Within r²SCAN+rVV10, a (010)-oriented surface of Zn2HfO4 [Pbam] (thickness t = 4.8 Å) is found to have an electron affinity of 2.72 eV.
Within r²SCAN+D4, the (100) surface of Rb3AuI2 [I4/mmm] (5.1 Å film) is found to have an electron affinity of 1.44 eV.
Within HSE06 hybrid DFT, a (100)-oriented surface of In3N2P [Imm2] (thickness t = 7.4 Å) is found to have an electron affinity of 4.17 eV.
Within r2SCAN meta-GGA, a (11-20)-oriented surface of 3R-cuprous aluminate (thickness t = 10.0 Å) is found to have an electron affinity of 2.71 eV.
The (10-10) surface of Rb2NaAs [P63/mmc] (9.3 Å film) was studied in r2SCAN meta-GGA, where its electron affinity equals 2.05 eV.
Within r2SCAN meta-GGA, a (010)-oriented surface of ordered Sc2S0.5Te2.5 [C2/m] (thickness t = 7.8 Å) is found to have an electron affinity of 4.49 eV.
Within HSE12, a (010)-oriented surface of LiAg3Ru2O6 [C2/m] (thickness t = 4.4 Å) (remark: doubtful: this k-mesh is coarse for a metal) is found to have an electron affinity of 5.14 eV.
The (110) surface of Hg2SSe [I-42d] (8.5 Å film) was studied in HISS, where its electron affinity equals 4.54 eV.